Calculated properties

1. clean anatase TiO2(101), F atom (bonded to C; one of 5 alike) of intact adsorbed hexafluoroacetylacetone (enol), 0.86 nm⁻² coverage: PBEsol ΔSCF on r2SCAN+rVV10 geometries (remark: not checked against measurements; at best metastable, as a reacted form is lower) F 1s binding energy shift with respect to F bonded to C in Hhfac vapor, average of 5 like atoms -0.87 eV
2. amorphous In-Ga-Zn-O (In:Ga:Zn = 4:2:3), O atom (neighbours Zn at 1.90 Å (which has 4 O), Zn at 1.94 Å (5 O), In at 2.23 Å (5 O); 2.6 Å from the defect) at interstitial H (charge -1; as H on metal; nearest metals Zn at 1.6 Å, In at 2.0 Å, Zn at 2.7 Å, Zn at 2.8 Å and Zn at 3.1 Å): HSE06 on r2SCAN geometries (remark: such values missed their lab check; a learned potential made the glass; usually not the lowest form at this charge; includes a lasting rearrangement of the glass; the sign means little, as η is near 1) ¹⁷O quadrupole coupling constant (C_Q) 2.45 MHz, asymmetry ηQ of the quadrupole coupling tensor 0.95
3. amorphous gallium-zinc oxide (5:1 Ga:Zn), Ga atom (bonded to 4 O; 3.95 Å from the defect) at an O vacancy holding one H (charge +1; as H on metal; the missing O was bonded to 3 Ga; nearest metals Ga at 1.8 Å, Ga at 1.8 Å, Ga at 2.0 Å, Zn at 2.9 Å and Ga at 3.0 Å): HSE06 on r2SCAN geometries (remark: such values missed their lab check; a learned potential made the glass) nuclear quadrupole coupling constant C_Q of ⁷¹Ga 15.9 MHz
4. gaseous Cu(allyl)⁻, doublet, anion of: (allyl)copper: ωB97X-D3(BJ) min. Cu-C distance (centre to ligand) 2.010 angstrom, longest Cu(center)–C(ligand) distance 3.787 angstrom
5. the aqueous cleavage of the Si-O bond of Si(OH)3-OH by water (helped by NH4⁺), 3 further explicit waters, etchant at 1 mol/L, associative path: PBE0-D3(BJ)/SMD//B3LYP-D4 (remark: this method missed its lab check) Gibbs free energy of association of the separated reactants into the reactant complex at 25 °C 13.7 kJ/mol, G(adduct intermediate) − G(separated reactants) at 25 °C 85.7 kJ/mol, Gibbs free energy of the product complex relative to the separated reactants at 25 °C 14.9 kJ/mol
6. wurtzite GaN, S_N–H_i, most stable configuration of each charge state: DD-r2SCAN (remark: the pair may not be bound; not checked against measurements) lowest principal elastic dipole moment at charge +2 and EF = Ev (positive sign: defect expands the lattice) 18.8 eV, intermediate principal component of the defect elastic dipole in charge state +2, Fermi energy at the valence-band maximum, positive for a defect that expands the host 22.2 eV, highest elastic dipole principal value for the defect with charge +2, Fermi level at the top of the valence band (expansion positive) 25.7 eV
7. indium aluminum phosphide InAlP2 [P-4m2], Hf_Al, under the most favourable growth conditions for the dopant, Δμ_Hf = -2.71 eV and Δμ_Al = -1.33 eV relative to the elemental phases: r2SCAN with HSE06 band edges + a polaron self-interaction correction (remark: not checked against measurements) formation energy (charge 0, Fermi level at VBM) 2.38 eV
8. COOH(ads) on Ir(111) with an initial acetylacetonate coverage of 1.9 per nm², 1.61 nm² cell, acac: acetylacetonate: rev-vdW-DF2 d(O_ads–Ir_surf), shortest 2.23 angstrom, d(C_ads–Ir_surf), shortest 1.99 angstrom, longest O-C bond length in the adsorbate 1.32 angstrom, internal O-H bond length of the adsorbate 1.00 angstrom
9. gaseous SeH(OSiMe3), name: hydrido(trimethylsiloxo)selenium: G0W0@ωB97X-D3(BJ)//ωB97X-D3(BJ) (remark: not checked against measurements) BE of occupied level 13 (levels counted from the highest, degeneracies grouped) 22.1 eV, BE of occupied level 14 (levels counted from the highest, degeneracies grouped) 22.2 eV, BE of occupied level 15 (levels counted from the highest, degeneracies grouped) 23.1 eV, BE of occupied level 16 (levels counted from the highest, degeneracies grouped) 30.4 eV
10. α-quartz SiO2(0001) with 9.7 geminal silanols per nm², surface O atom (bonded to H and Si, and to Ga of the adsorbate; donating an H bond to O; 0.1 Å below the adsorbate-free surface's top heavy atom) beside intact adsorbed GaCl3, coverage 0.70 per nm²: PBEsol ΔSCF on r2SCAN+rVV10 geometries (remark: its lab check passed, but had no case like this) O 1s core ionization energy (relative to the vacuum level of the surface with no adsorbate, calibrated using one experimental peak) 538.88 eV, O 1s binding energy shift relative to the substrate peak 0.90 eV
11. cubic Y2O3 [Ia-3], Ge_Y–V_O, charge -2, spin 1/2, on the Y site with 6 O at a mean 2.28 Å, about C1 symmetry, nucleus: Y with 5 O at 2.23 to 2.29 Å, 3.24 Å from the atom with the most spin: r2SCAN on HSE06 geometries spin-up minus spin-down electron count in the atom's Voronoi cell 0.033 electrons
12. ferroelectric Pca2_1 Hf0.5Zr0.5O2(001) film sandwiched between Ta-terminated TaN(111) electrodes under short-circuit conditions, 8 cation planes thick, ordered alloy, rock-salt TaN strained to fit the film, abrupt single-domain model, polarization counted from cubic fluorite, with 1/2 O removed and 1/2 N added for each outermost cation at its top interface, polarized toward the top interface: r2SCAN+rVV10 (remark: the same calculation in HSE06 missed its lab check; an electrode reconstructed; a band edge is near the Fermi level in r2SCAN+rVV10, so carriers may spill into the film; electrons in the film probably pin an interface's barrier) conduction-band offset from the electrode Fermi level (P away from the interface) 0.94 eV, conduction-band offset from the electrode Fermi level (P toward the interface) 0.18 eV, hole SBH at the interface on the tail side of the polarization vector 3.65 eV, hole barrier height for polarization directed toward the interface 4.42 eV